Calculated properties

| crystal | symmetry | system | functional | remark | surface energy [J/m²] |
|---|---|---|---|---|---|
| MoW$_6$ | No. 148 | (40-41) slab | r2SCAN | - | 3.82 |
| MnCo3Ge2 | P-3m1 | (10-12) surface | r2SCAN | - | 1.59 |
| Ti$_3$Zn$_2$O$_8$ | No. 186 | (10-13) slab | r2SCAN | - | 1.00 |
| Zr$_3$C$_2$ | No. 70 | (001) slab | r2SCAN | - | 2.37 |
| Na2CO3 | P63/mmc | (10-11) surface | r²SCAN+rVV10 | - | 0.50 |
| Y$_2$SrO$_2$ | No. 139 | (001) slab | r²SCAN+rVV10 | - | 0.69 |
| Bi2AlS4Br | C2/m | (20-1) surface | r²SCAN+D4 | - | 0.37 |
| VCu$_3$Te$_2$Se$_2$ | No. 35 | (110) slab | r2SCAN | - | 0.45 |
| Rh$_3$Y | No. 194 | (0001) slab | r²SCAN+rVV10 | - | 2.25 |
| Pd$_3$Ba$_4$ | No. 220 | (332) slab | r2SCAN | - | 0.52 |
| Sc3Ge2 | P4/mbm | (001) surface | r2SCAN | - | 1.61 |
| W(N$_3$)$_6$ (tungsten hexaazide) | No. 147 | (21-30) slab | r²SCAN+rVV10 | perhaps lowered by a distortion | 0.12 |
| TiRh2Sn2 | Pmmn | (010) surface | r2SCAN | - | 1.31 |
| Cs10As2S8ICl3 | Cm | (20-1) surface | r2SCAN | - | 0.15 |
| ordered W$_{0.875}$Mo$_{0.125}$ | No. 166 | (01-12) slab | PBEsol | - | 3.51 |
| Mn$_5$Mg$_4$Te$_3$O$_{18}$ | No. 2 | (01-1) slab | r²SCAN+U | may be polar | 1.10 |